Simulation summary

| Crystal | Space group | Functional | Remark | Mixing energy relative to IrSbTe and IrSbS in the P213 structure [meV per atom] |
|---|---|---|---|---|
| Ir2Sb2TeS | P21 | LDA | doubtful: it includes the strain energy of another functional's geometry | 77.58 |
| Ir4Sb4Te3S | R3 | HSEsol | doubtful: it includes the strain energy of another functional's geometry | 52.35 |